DFT results

PBEsol ΔSCF on r²SCAN+rVV10 geometries predicts that a C atom (in C2H6Ga; bonded to 3 H and Ga; one of 2 alike) of reacted GaMe3 (split into C2H6ClGa (with Cl from the slab, on Cl) and CH3 (on Ge)) on dimerized (100) surface of Si0.5Ge0.5 with (2×1) periodicity and one chlorine atom adsorbed on each dimer atom (adsorbed at a surface density of 0.82 × 10¹⁴ per cm²) (remark: its lab check passed, but had no case like this; one random arrangement of the alloy; other products may be lower) has a C 1s binding energy (referenced to the vacuum level of the adsorbate-free surface, calibrated to one measured line) of 289.13 eV.
HSE06 ΔSCF on r²SCAN+rVV10 geometries gives a C atom (in C4F4; bonded to F and C, and to O of the surface) of reacted hexafluorobutadiene (split into C4F4 (on Hf and O) and 2 × F (on Hf)) on bare monoclinic HfO2(001) (coverage 0.95 per nm²) (remark: its lab check passed, but had no case like this; the surface is metastable, as it has a lower form; other products may be lower; less sure, as electrons probably drifted into a level that the hole pulls down) a C 1s binding energy (referenced to the vacuum level of the adsorbate-free surface, calibrated to one measured line) of 296.18 eV.
r²SCAN ΔSCF on r²SCAN+rVV10 geometries predicts that a C atom (in C4F3; bonded to 2 C, and to La of the surface) of reacted hexafluorobutadiene (split into 3 × F (on La) and C4F3 (on La and O)) on bare hexagonal La2O3(0001) (coverage 0.83 per nm²) (remark: its lab check passed, but had no case like this; other products may be lower; a little less sure, as it converged slowly) has a C 1s binding energy (referenced to the vacuum level of the adsorbate-free surface, calibrated to one measured line) of 289.17 eV.
HSE06 ΔSCF on r²SCAN+rVV10 geometries predicts that a surface C atom (bonded to 3 Si, and to Si of the adsorbate; level with the adsorbate-free surface's top heavy atom) beside reacted SiH2Cl2 (split into ClH2Si (on C and Si) and Cl (on Si)) on bare 4H-SiC(11-20) (coverage 0.93 per nm²) (remark: its lab check passed, but had no case like this; other products may be lower) has a C 1s binding energy (referenced to the vacuum level of the adsorbate-free surface, calibrated to one measured line) of 288.94 eV and a C 1s relative binding energy (substrate line set to zero) of 1.04 eV.
r²SCAN ΔSCF on r²SCAN+rVV10 geometries predicts that a C atom (in C5H4F3O2, which has no bond to the surface; bonded to 3 F and C) of reacted trifluoroacetylacetone (enol) (split into C5H4F3O2 (with no bond to the surface) and H (on N)) on β-Si3N4(0001) termination carrying 6.0 NH2 + 6.0 NH per nm² (adsorbed at a surface density of 0.67 × 10¹⁴ per cm²) (remark: its lab check passed, but had no case like this; other products may be lower; less sure, as electrons probably drifted into a level that the hole pulls down) has a C 1s binding energy (referenced to the vacuum level of the adsorbate-free surface, calibrated to one measured line) of 296.03 eV.
PBEsol ΔSCF on r²SCAN+rVV10 geometries predicts that a C atom (bonded to 3 H and O) of intact adsorbed MeOH on fluorinated wurtzite ZnO(10-10) with 11.9 F per nm² (adsorbed at a surface density of 0.75 × 10¹⁴ per cm²) (remark: its lab check passed, but had no case like this; the surface is metastable, as it has a lower form) has a C 1s binding energy (referenced to the vacuum level of the adsorbate-free surface, calibrated to one measured line) of 292.34 eV.
r²SCAN ΔSCF on r²SCAN+rVV10 geometries predicts that a C atom (bonded to 3 H and N; one of 4 alike) of intact adsorbed Mo(NtBu)2(NMe2)2 on bare Cu(111) (coverage 0.67 per nm²) (remark: its lab check passed, but had no case like this) has a binding energy of the C 1s photoemission line (zero at the Fermi level, calibrated using one measured line) of 285.51 eV.
PBEsol ΔSCF on r²SCAN+rVV10 geometries predicts that a C atom (bonded to 3 H and C) of intact adsorbed MeCHO on a-Si2N2O carrying 1.7 NH2, 3.4 OH and 3.4 NH groups per square nanometre (adsorbed at a surface density of 0.85 × 10¹⁴ per cm²) (remark: its lab check passed, but had no case like this; one small patch, and a learned potential made the glass; the surface is metastable, as it has a lower form; at best metastable, as a reacted form is lower) has a C 1s binding energy (referenced to the vacuum level of the adsorbate-free surface, calibrated to one measured line) of 290.13 eV.
HSE06 ΔSCF on r²SCAN+rVV10 geometries gives a C atom (in a molecule with no bond to the surface; bonded to H and 2 C) of intact adsorbed 2,2,6,6-tetramethyl-3,5-heptanedione (enol) on trimethylsilylated α-cristobalite SiO2(101) (2.4 OSiMe3/nm², 2.4 OH/nm²) (adsorbed at a surface density of 0.61 × 10¹⁴ per cm²) (remark: its lab check passed, but had no case like this; one of several forms of this termination) a C 1s binding energy (referenced to the vacuum level of the adsorbate-free surface, calibrated to one measured line) of 289.69 eV.
r²SCAN ΔSCF on r²SCAN+rVV10 geometries predicts that a C atom (in CH3; bonded to 3 H, and to 3 Mo of the surface) of the adsorbed product of the step InMe3 → InMe2* + Me* on Mo(110), with half a layer of O in threefold hollows (2×1) (coverage 0.89 per nm²) (remark: its lab check passed, but had no case like this; the product may have lower forms) has a binding energy of the C 1s photoemission line (zero at the Fermi level, calibrated using one measured line) of 283.80 eV.
r²SCAN ΔSCF on r²SCAN+rVV10 geometries predicts that a C atom (bonded to 3 H and N; one of 6 alike) of intact adsorbed Ta(NtBu)(NMe2)3 on hydroxylated α-Al2O3(0001) (15.3 bridging OH/nm²) (adsorbed at a surface density of 0.73 × 10¹⁴ per cm²) (remark: its lab check passed, but had no case like this) has a C 1s binding energy (referenced to the vacuum level of the adsorbate-free surface, calibrated to one measured line) of 289.74 eV.
PBEsol ΔSCF on r²SCAN+rVV10 geometries predicts that a C atom (in C5H2F6O2; bonded to H and 2 C) of reacted hexafluoroacetylacetone (enol) (turned into C5H3F6O3 (with OH from the slab, on Ge)) on (OH + H)/Ge(100)-(2×1) (one pair per dimer, all OH on one side of the row) (adsorbed at a surface density of 0.78 × 10¹⁴ per cm²) (remark: its lab check passed, but had no case like this; other products may be lower) has a C 1s binding energy (referenced to the vacuum level of the adsorbate-free surface, calibrated to one measured line) of 289.49 eV.
RPBE ΔSCF on r²SCAN+rVV10 geometries predicts that a C atom (bonded to H, 2 C and Ru; one of 4 alike) of intact adsorbed (2,4-dimethylpentadienyl)(ethylcyclopentadienyl)ruthenium on adsorbate-free W (110) facet (adsorbed at a surface density of 0.88 × 10¹⁴ per cm²) (remark: its lab check passed, but had no case like this; partly dissociated, with a bond stretched by over 18%; a charge-transfer final state, so the main line may lie higher) has a binding energy of the C 1s photoemission line (zero at the Fermi level, calibrated using one measured line) of 284.48 eV.
RPBE ΔSCF on r²SCAN+rVV10 geometries gives a C atom (in C4O4W; bonded to O and W; one of 4 alike) of the adsorbed product of the step W(CO)5* → W(CO)4* + CO* (earlier: W(CO)6 dissociates at its bond to CO) on adsorbate-free Pt (111) facet (adsorbed at a surface density of 0.94 × 10¹⁴ per cm²) (remark: its lab check passed, but had no case like this; the program warned about the relaxation's electronic state; the product may have lower forms) a binding energy of the C 1s photoemission line (zero at the Fermi level, calibrated using one measured line) of 285.18 eV.
HSE06 ΔSCF on r²SCAN+rVV10 geometries predicts that a C atom (bonded to O and 2 C; one of 2 alike) of intact adsorbed acetylacetone (enol) on pristine (101) facet of anatase TiO2 (adsorbed at a surface density of 0.86 × 10¹⁴ per cm²) (remark: less sure, as electrons probably drifted into a level that the hole pulls down) has a C 1s binding energy (referenced to the vacuum level of the adsorbate-free surface, calibrated to one measured line) of 293.48 eV.
RPBE ΔSCF on r²SCAN+rVV10 geometries predicts that a C atom (in C2H6Si; bonded to 3 H and Si, and to Ta of the surface) of reacted SiMe3Cl (split into C2H6Si (on Ta), CH3 (on Ta) and Cl (on Ta)) on bare θ-TaN(0001), ending in Ta (adsorbed at a surface density of 1.12 × 10¹⁴ per cm²) (remark: its lab check passed, but had no case like this; the surface is metastable, as it has a lower form; other products may be lower) has a binding energy of the C 1s photoemission line (zero at the Fermi level, calibrated using one measured line) of 283.86 eV.
HSE06 ΔSCF on r²SCAN+rVV10 geometries gives a C atom (in CF; bonded to F, and to O and Zr of the surface) of reacted CF2 (split into CF (on O and Zr) and F (on Zr)) on ZrO2(-111) (monoclinic, clean surface) (adsorbed at a surface density of 0.75 × 10¹⁴ per cm²) (remark: its lab check passed, but had no case like this; other products may be lower; less sure, as electrons probably drifted into a level that the hole pulls down) a C 1s binding energy (referenced to the vacuum level of the adsorbate-free surface, calibrated to one measured line) of 293.82 eV.
r²SCAN ΔSCF on r²SCAN+rVV10 geometries gives a C atom (bonded to 3 H and In; C-In 2.20 Å) of intact adsorbed (3-dimethylaminopropyl)dimethylindium on a-InGaZnO4 with OH coverage of 6.9 nm⁻² (adsorbed at a surface density of 0.86 × 10¹⁴ per cm²) (remark: its lab check passed, but had no case like this; one small patch, and a learned potential made the glass; the surface is metastable, as it has a lower form; partly dissociated, with a bond stretched by over 18%; a bond of the surface opens) a C 1s binding energy (referenced to the vacuum level of the adsorbate-free surface, calibrated to one measured line) of 288.31 eV.
PBEsol ΔSCF on r²SCAN+rVV10 geometries gives a C atom (in C4H12O4Ti; bonded to 3 H and O; C-O 1.42 Å) of reacted Ti(OMe)4 (turned into C4H13O5Ti (with OH from the slab, on Si)) on (OH + H)/Si(100)-(2×1) (one pair per dimer, all OH on one side of the row) (adsorbed at a surface density of 0.85 × 10¹⁴ per cm²) (remark: its lab check passed, but had no case like this; the surface is metastable, as it has a lower form; other products may be lower) a C 1s binding energy (referenced to the vacuum level of the adsorbate-free surface, calibrated to one measured line) of 290.59 eV.
PBEsol ΔSCF on r²SCAN+rVV10 geometries gives a C atom (bonded to 3 H and N; one of 8 alike) of intact adsorbed Ti(NMe2)4 on bare C54-TiSi2(001) (coverage 0.64 per nm²) (remark: its lab check passed, but had no case like this; the thin slab distorts; the surface is metastable, as it has a lower form; partly dissociated, with a bond stretched by over 18%) a binding energy of the C 1s photoemission line (zero at the Fermi level, calibrated using one measured line) of 285.43 eV.
PBEsol ΔSCF on r²SCAN+rVV10 geometries gives a C atom (in CO; bonded to O, and to Co of the surface) of the adsorbed product of the step CCTBA → CO* + C11H10Co2O5* (CCTBA dissociates at its Co-C bond) on adsorbate-free Co (0001) facet (adsorbed at a surface density of 1.19 × 10¹⁴ per cm²) (remark: its lab check passed, but had no case like this; the product may have lower forms) a binding energy of the C 1s photoemission line (zero at the Fermi level, calibrated using one measured line) of 285.77 eV.
r²SCAN ΔSCF on r²SCAN+rVV10 geometries predicts that a C atom (bonded to F, and to 3 Ru of the surface) of intact adsorbed CF on (2×2)-O_hcp/Ru(0001) at θ_O = 0.25 (adsorbed at a surface density of 0.99 × 10¹⁴ per cm²) (remark: its lab check passed, but had no case like this; at best metastable, as a reacted form is lower) has a binding energy of the C 1s photoemission line (zero at the Fermi level, calibrated using one measured line) of 284.92 eV.
r²SCAN ΔSCF on r²SCAN+rVV10 geometries predicts that a C atom (in C2H6Al; bonded to 3 H and Al; C-Al 1.95 Å) of the adsorbed product of the step O-H* + AlMe3 → O-AlMe2* + CH4 on fully oxygen-covered TiN(111), with the O adatoms extending the N sublattice and a third of them carrying H (adsorbed at a surface density of 1.08 × 10¹⁴ per cm²) (remark: its lab check passed, but had no case like this; an idealized termination; the product may have lower forms; the hole is probably overscreened in this small cell) has a binding energy of the C 1s photoemission line (zero at the Fermi level, calibrated using one measured line) of 283.37 eV.
RPBE ΔSCF on r²SCAN+rVV10 geometries gives a C atom (bonded to O and Co, and to 3 Ir of the surface) of intact adsorbed Co(CO)3(NO) on (111) surface of iridium with 25% of its fcc hollows occupied by oxygen in a 2×2 superstructure (adsorbed at a surface density of 0.98 × 10¹⁴ per cm²) (remark: its lab check passed, but had no case like this; partly dissociated, with a bond stretched by over 18%; at best metastable, as a reacted form is lower) a binding energy of the C 1s photoemission line (zero at the Fermi level, calibrated using one measured line) of 285.20 eV.
PBEsol ΔSCF on r²SCAN+rVV10 geometries gives a C atom (in C4F3; bonded to F and 2 C) of reacted hexafluorobutadiene (split into 3 × F (on Al) and C4F3 (on Al and N)) on bare, unpassivated (10-10) AlN (adsorbed at a surface density of 1.08 × 10¹⁴ per cm²) (remark: its lab check passed, but had no case like this; other products may be lower) a C 1s binding energy (referenced to the vacuum level of the adsorbate-free surface, calibrated to one measured line) of 291.28 eV.
PBEsol ΔSCF on r²SCAN+rVV10 geometries predicts that a C atom (in C3H9Si; bonded to 3 H and Si; C-Si 1.88 Å) of reacted SiMe3Cl (split into C3H9Si (on O) and Cl (on Sn)) on SnO2(110) (rutile, clean surface) (adsorbed at a surface density of 0.78 × 10¹⁴ per cm²) (remark: its lab check passed, but had no case like this; other products may be lower) has a C 1s binding energy (referenced to the vacuum level of the adsorbate-free surface, calibrated to one measured line) of 289.98 eV.